First-principles data

Q: What does B2GP-PLYP-D3(BJ)//ωB97X-D3(BJ) give for dissociative electron ionisation of isolated C<sub>3</sub>F<sub>6</sub> (products: C<sub>2</sub>F<sub>3</sub>, CF<sub>3</sub>⁺, 2 e⁻) (parent molecule: hexafluoropropene) (remark: this method's mean absolute error is over its lab check's limit)?
A: The thermodynamic threshold energy at 0 K is 13.70 eV.

Q: What does ωB97M-V//ωB97X-D3(BJ) give for the gas-phase dissociative ionization e⁻ + Ge(OH)(OtBu) → Ge(OH)⁺ + OtBu + 2 e⁻ (remark: not checked against measurements)?
A: The thermodynamic threshold energy at 0 K is 10.78 eV.

Task: estimate the RPBE on rescaled PBEsol geometries result for a freestanding nanowire (growth direction [10-10], diameter 0.86 nm) of hexagonal Co [P6<sub>3</sub>/mmc, No. 194] (24 atoms per repeat) (remark: this method missed its lab check on elements' work functions).
Answer: WF 4.15 eV

Task: estimate the HSE06-D3(BJ)//r²SCAN+rVV10 result for the reaction O-[C6H11]* + HfCp(NMe2)3 → O-Hf(C5H5)(NMe2)2* + [C6H11]NMe2 (HfCp(NMe2)3 = (cyclopentadienyl)tris(dimethylamido)hafnium) at a full inhibitor layer of 3-hexyne (bound by hexyne + H* → C6H11*; 2.5 per nm²) on amorphous HfO<sub>2</sub> with 6.7×10¹⁴ OH/cm² (1.19 nm² cell) (remark: not checked against measurements; one patch of a glass that a learned potential made).
Answer: reaction energy from the separated reactants to the adsorbed products -0.70 eV